[PBE] K4P3Br3 (space group Cm): lattice parameter a = 11.61 Å, cell length b = 8.170 Å, lattice constant c = 9.438 Å, mass density = 1.915 g/cm³, mean nearest-neighbour distance = 2.825 Å, cell angle beta (conventional cell) = 108.8 °
[PBE] BiScSb2Se2Te4, free-standing 2D crystal, uniaxial strain of +1.5% parallel to the shortest primitive vector: lattice parameter a = 4.252 Å, cell length b = 7.376 Å, mean nearest-neighbour distance = 2.855 Å, vertical distance between the top and bottom atoms = 7.101 Å, d_min(Se–first shell) = 2.706 Å, largest Se–ligand distance in the first coordination shell = 3.366 Å
[PBEsol] α-quartz silicon dioxide (space group P3221): B0 = 39 GPa [experiment: bulk modulus 37 GPa (α-quartz)]
[r2SCAN] ordered Sn0.875Si0.125 (space group P3m1): mass density = 5.367 g/cm³, mean nearest-neighbour distance = 2.752 Å, lattice parameter a = 4.535 Å, lattice constant c = 14.93 Å, mean Sn-site bond distance (CN = 4) = 2.797 Å
[PBE] ZrHfCo4Si4 (space group C2/m), (100) biaxial strain, ε∥ = +2%, ε⊥ = 0: density of states N(E) averaged over approximately EF ± 0.2 eV = 0.626 states/eV per atom, strain energy Es = 13.59 meV atom⁻¹, average of the two in-plane principal stresses (tension taken as positive) = 7.660 GPa
[PBE] Al2PBi (space group R-3m), (0001)-plane biaxial strain: +1.2%: N(EF) = 0.408 states/eV per atom, average Fermi velocity = 9.566 10⁵ m/s
[SevenNet-0 (machine-learned potential)] NbKS3 (space group R3m): atomic volume = 24.8 A^3/atom
[r2SCAN] ψ-In2Au3, (0001)-plane biaxial strain: -1%: density of states N(E) averaged over approximately EF ± 0.2 eV = 0.264 states/eV per atom, average of the two in-plane principal stresses (tension taken as positive) = -1.611 GPa